DFT results

## BiIn(100) surface (P4/nmm), slab thickness = 12.2 Å
DFT (PBEsol) results
surface energy σ: 0.52 J m-2

## PtSTe (P3m1), freestanding sheet, 1 layer thick
DFT (PBE) results
remark: doubtful
ionization potential: 4.67 eV